First-principles data

Compound, Space group, Case, Method, Donor level below the CBM [eV], Acceptor energy level EA measured from the top of the valence band [eV], "Deepest defect energy level (above the VBM or below the CBM, whichever is closer) [eV]"
In3AlP4, "P-43m, cubic", interstitial carbon atom, "r2SCAN, against HSE06's band edges", 0.71, 1.65, 0.71